Calculated properties

Formula; Symmetry; expt.; Functional; Result
distrontium silicide; P6₃/mmc, no. 194; -; DFT-HSE06; calculated band gap 0.00 eV
Ra₃S₈Sb₂; P3̄m1, no. 164; -; r2SCAN+rVV10; "in-plane (ab) electron effective mass 0.36 m_0; electron m* (∥ c) 1.2 m_0"
BiCuO₅Ru; C2/c, no. 15; -; r2SCAN+U; "Bi 6s electron count per atom (filled states) 1.8; occupied Bi 6s band centre relative to the VBM -9.25 eV; Bi 6p electron count per atom (filled states) 1.3; occupied Bi 6p band centre relative to the VBM -4.26 eV; Cu 3d electron count per atom (filled states) 9.5; occupied Cu 3d band centre relative to the VBM -1.98 eV"
C₁₀H₉CuN₃O₆PV; P1̄, no. 2; -; r2SCAN+rVV10 shifted to the HSE06 gap; "n (λ = 589 nm, E at 18° to a) 1.69; RI at 589 nm (18° from the c axis) 1.96; refractive index at 589 nm in a direction 24° from the b axis 2.08"
tavorite-type lithium vanadium fluorophosphate; -; -; r2SCAN+U; "C44 65.0 GPa; C55 57.0 GPa; C66 47.0 GPa; C14 2.0 GPa; C15 3.9 GPa; C16 -13.0 GPa"
Au₂NiZn; P4/mmm, no. 123; -; DFT-r2SCAN; cell volume per atom 14.7 Å3/atom
Sr2V2O7; P-1; -; DFT-r2SCAN; "C45 -4.3 GPa; C46 -2.9 GPa; C56 -0.8 GPa"
As₃CoMn₃Rh₂; Amm2, no. 38; -; DFT-r2SCAN; "volume dependence of the magnetic moment, ∂ln m/∂ln V 1.07; bulk modulus (K) 123 GPa"
Mo₂RhTi₅; Pbam, no. 55; -; DFT-r2SCAN; DOS(EF) 0.74 per eV per atom
CdS₂Zn; P4̄m2, no. 115; Cd0.5Zn0.5S (alloy): pressure slope of the gap 53 meV/GPa; DFT-r2SCAN; "band-gap shift per unit pressure 44.0 meV/GPa; calculated band-gap deformation potential dE_g/d ln V -3.02 eV; calculated direct band gap deformation potential ∂Eg,dir/∂ln V -3.02 eV; bulk modulus (K) 68.7 GPa"
Y2Si3; Imm2; -; DFT-r2SCAN; "Im ε_inter at ħω = 3 eV 15; Im ε_inter at ħω = 5 eV 10"
CsNbS₄Tl₂; I4̄2m, no. 121; -; r2SCAN+rVV10; "Cs 5p electron count per atom (filled states) 5.9; occupied Cs 5p band centre relative to the VBM -7.40 eV; Tl 6s electron count per atom (filled states) 1.9; occupied Tl 6s band centre relative to the VBM -3.74 eV; Tl 6p electron count per atom (filled states) 0.9; Nb 4d electron count per atom (filled states) 3.8"
CeRbTe₄; P4/nbm, no. 125; -; r2SCAN+rVV10; "hull distance 5 meV/atom; energy of cohesion 3.67 eV/atom; ρ_calc 5.56 g cm⁻³; DFT+SOC formation energy -1.127 eV/atom"
Zr3Rh3Zn2; P63/mcm; -; DFT-r2SCAN; "ωp 3.86 eV; root mean square (RMS) electron velocity on the Fermi surface 3.73 ×10⁵ m/s; electrical resistivity times electron MFP 13.3 ×10⁻¹⁶ Ω m²; ħω_p,min 3.14 eV; maximum Drude plasma frequency 4.99 eV; figure of merit ρλ along the optimal transport axis 8.22 ×10⁻¹⁶ Ω m²"
Ag2CdSiSe2S2; C2; -; DFT-r2SCAN; electron band mass 0.18 m_0
IrO₃Sr; P6₃/mmc, no. 194; -; DFT-r2SCAN; net spin moment 0.00 μ_B/atom
C₁₂H₁₆CuN₄O₄; P2₁/c, no. 14; -; r2SCAN+rVV10; "mean Bader effective charge QB of N -1.32 e; mean Bader effective charge QB of H 0.08 e; mean Bader effective charge QB of Cu 1.23 e; mean Bader effective charge QB of C 0.64 e; mean Bader effective charge QB of O -1.24 e"
InO₉Ta₃; P2₁/m, no. 11; -; DFT-r2SCAN; bulk modulus (K) 120 GPa
BaCeCrN₄; P2₁/m, no. 11; -; r2SCAN shifted to the HSE06 gap; "static refractive index n(0) 2.69; ion-clamped dielectric constant 7.26; refractive index n (λ = 589 nm) 3.14; long-wavelength birefringence 0.342; birefringence value (Δn) at λ = 589 nm 0.623; direct-transition absorption onset at α = 1 × 10⁴ cm⁻¹ 2.37 eV"
lanthanum; R3̄m, no. 166; La (phase not stated): band gap 0 eV (a metal, no gap); DFT-r2SCAN; calculated band gap 0.00 eV
NiVSe3; Ama2; -; r2SCAN+rVV10; calculated band gap 0.00 eV
Cu₂Ni₂PtZn₂; C2/m, no. 12; -; DFT-r2SCAN; "shortest Ni–Cu bond length 2.50 Å; shortest Ni–Zn bond length 2.52 Å; shortest Ni–Pt bond length 2.56 Å"
AuNiY₃; C2/m, no. 12; -; DFT-r2SCAN; "electric field gradient Vzz at Ni 5.32 ×10²¹ V/m²; asymmetry parameter of the electric field gradient at Ni 0.39; magnitude of the Ni quadrupole coupling constant 20.8 MHz; highest Ni NQR frequency 10.7 MHz"
barium pyroborate; Immm, no. 71; -; DFT-r2SCAN; "m*h,∥c 1.2 m_0; hole effective mass along b 1.8 m_0; a-axis hole mass mh,a 7.7 m_0"